Computed values

We ran r²SCAN on Heusler Co₂HfGa (elements: metals) and found that its lowest E_f (antisite pair) is 2.22 eV.
We ran r2SCAN+D4 on the Bi1 Cl1 Hg1 O2 (201̄) surface (space group C2/m, no. 12) and found that its surface energy σ is 0.41 J/m2.